{"formula": "TlSc2F7", "sg": "Cmmm", "xc": "r2SCAN meta-GGA", "calculated direct gap E_g^dir [eV]": 5.22, "calculated band gap with SOC [eV]": 5.05}
{"formula": "LaCoNi2", "sg": "R3m", "xc": "r2SCAN meta-GGA", "interband ε_2 at 0.5 eV": 66, "interband ε_2 at 0.75 eV": 60, "interband ε_2 at 1 eV": 43, "interband ε_2 at 1.25 eV": 26, "interband ε_2 at 1.5 eV": 25, "interband ε_2 at 2 eV": 19}
{"formula": "Zr4AuGaN2", "sg": "P-6m2", "xc": "r2SCAN meta-GGA", "unscreened intraband plasma energy [eV]": 3.55, "minimum unscreened ħω_p over polarizations [eV]": 2.13, "lowest plasmon frequency [eV]": 15.11, "LSPR quality factor −ε′/ε″ (λ = 633 nm)": 0.11, "α_s (opaque sample) [%]": 43, "visible transmittance T_vis at a film thickness of 10 nm [%]": 26}
{"formula": "Mn5Sb", "sg": "Cmmm", "xc": "r2SCAN meta-GGA", "elastic shear modulus [GPa]": 51.1, "modulus of elasticity [GPa]": 122, "Poisson ratio (ν)": 0.20, "mass density [g/cm³]": 6.97, "K [GPa]": 66.2, "A^U": 0.53}
{"formula": "La3Ni2Cu4", "sg": "C2/m", "xc": "r2SCAN meta-GGA", "C_abs/V of a small sphere in water (400–700 nm) [μm²/μm³]": 17, "C_abs/V of a small sphere in water (700–1350 nm) [μm²/μm³]": 5.4}
{"formula": "Cu2Au6Ge", "sg": "C2/m", "xc": "r2SCAN meta-GGA", "real part of the dielectric function at 633 nm": -14, "imaginary relative permittivity (2nk) at 633 nm": 14}
{"formula": "InHfRuO6", "sg": "P42nm", "xc": "r2SCAN meta-GGA", "⟨q_Bader⟩(In) [e]": 2.02, "⟨q_Bader⟩(Hf) [e]": 2.74, "⟨q_Bader⟩(Ru) [e]": 2.22, "⟨q_Bader⟩(O) [e]": -1.16}
{"formula": "YbFePoO6", "sg": "P-31c", "xc": "r2SCAN+U", "mean atomic volume [Å³ per atom]": 12.8}
{"formula": "magnesium aluminate", "sg": "P3m1", "xc": "r2SCAN meta-GGA", "⟨q_Bader⟩(Mg) [e]": 1.74, "⟨q_Bader⟩(Al) [e]": 2.58, "⟨q_Bader⟩(O) [e]": -1.73}
{"formula": "K2LaPmTe4", "sg": "P2/m", "xc": "r2SCAN+rVV10", "average electron effective mass [m₀]": 0.57}
{"formula": "SrCrSn2F8", "sg": "Pmmm", "xc": "r2SCAN+U shifted to the HSE06 gap", "n(0)": 1.71, "optical dielectric constant": 2.93, "index of refraction n for 589 nm light": 1.74, "static electronic birefringence": 0.011, "birefringence value (Δn) at λ = 589 nm": 0.019, "Abbe value": 30}
{"formula": "V2Ni5Pt5", "sg": "C2/m", "xc": "r2SCAN meta-GGA", "enthalpy of formation [eV per atom]": -0.31}